First-principles data

GdTe₃ (gadolinium tritelluride), freestanding sheet
functional: r²SCAN
average DOS within approximately ±0.4 eV of the Fermi level: 0.233 states/eV per atom
highest spin moment of any atom: 7.080 Bohr magnetons

MgCrO₃ [R-3, rhombohedral]
functional: HSEsol
remark: doubtful
theoretical band gap: 0.2 eV

ordered GaP₀.₄As₀.₂Sb₀.₄ [Imm2, orthorhombic]
functional: r2SCAN+rVV10
average volume per atom: 24 Å³/atom

Y₅AuTe₄ [I4/m, tetragonal]
functional: r²SCAN
average DOS within approximately ±0.2 eV of the Fermi level: 0.326 states/eV per atom

K2WCl4Br2 [I4/m], neutral Cl vacancy, 36-atom cell, from the pure elements
functional: PET-OMat-S (machine-learned potential)
defect formation energy: 2.4 eV

InSnBi [P3m1, trigonal], (11-20) face, film thickness 6.8 Å
functional: HSE06
remark: doubtful: it includes the strain energy of another functional's geometry
surface energy γ: 0.3 J/m²

Mg₃Au₂Zn₂ [Cmmm, orthorhombic]
functional: r2SCAN+SOC
average DOS within approximately ±0.2 eV of the Fermi level: 0.265 states/eV per atom

ZrIr [Cmcm], (001) surface, 8.6 Å film
functional: HISS
theoretical band gap: 0.0 eV

Nb₄W₂Mo₃ [P-3m1, trigonal], Zr_Nb (14-fold site), sublattice concentration 1/16
functional: optB88-vdW
remark: doubtful: it includes the strain energy of another functional's geometry
substitution energy: 0.3 eV

TaZn8 [I4/mmm]
functional: PBEsol
remark: without LO-TO splitting
ω_max(Γ): 197 cm⁻¹

Pt₃PdCoNiSi₆ [Pm, monoclinic]
functional: r²SCAN
compression modulus: 190 GPa

Ta2Pt3S2Se8 [P-1], Bi substituting for Ta, 1 in 4
functional: SOGGA11
remark: doubtful: it includes the strain energy of another functional's geometry
substitution energy: 2.0 eV

InSb4Te7 [P-3m1], neutral Te vacancy (site 4 of 4), 36-atom cell
functional: rev-vdW-DF2
average DOS within approximately ±0.4 eV of the Fermi level: 0.337 states/eV per atom

C14 MgIr₂, V_Ir× (12-fold site), periodic cell with 36 atoms
functional: r2SCAN+D3(BJ)-ATM
average DOS within approximately ±0.4 eV of the Fermi level: 0.653 states/eV per atom

ordered Mg₀.₁₂₅Cd₀.₁₂₅Hg₀.₅Zn₀.₂₅Te [Cm, monoclinic]
functional: PET-MAD-S 1.6 (machine-learned potential)
average volume per atom: 33 Å³/atom

ScZrIrAg [F-43m]
functional: SG4
theoretical band gap: 0.0 eV

r-TiAl₂, (001) face, film thickness 12.1 Å
functional: LDA
workfunction: 4.4 eV

Na2LiCoH6 [P-3m1], (11-20) surface, 5.0 Å film
functional: LDA
theoretical Eg (direct): 1.779 eV

In₂Al₅Sb₇ [I-4m2, tetragonal], V_Sb× (site 4 of 4), pure-element reservoirs, 28-atom supercell
functional: HSE06
remark: doubtful: it includes the strain energy of another functional's geometry
defect formation energy: 3.4 eV

Hf₄N₃ [R3m, rhombohedral], Ti_Hf (site 2 of 4), sublattice concentration 1/16
functional: PET-OMat-S (machine-learned potential)
substitution energy: 0.0 eV

NiVO₄ [C2/c, monoclinic], v_O× (3-fold site), periodic cell with 36 atoms
functional: optB88-vdW+U
total magnetization of the cell: 8 Bohr magnetons
highest spin moment of any atom: 1.570 Bohr magnetons

CrWN₂ [Cm, monoclinic], Mn_Cr, sublattice concentration 1/8
functional: r²SCAN
remark: doubtful: it includes the strain energy of another functional's geometry
substitution energy: -0.1 eV

L21 Co₂MnGa, Al_Mn, sublattice concentration 1/8
functional: BEEF-vdW
substitution energy: -0.6 eV

Cs₂SnBr₄I₂ [I4/mmm, tetragonal]
functional: PBEsol
formation energy: -1.3 eV atom⁻¹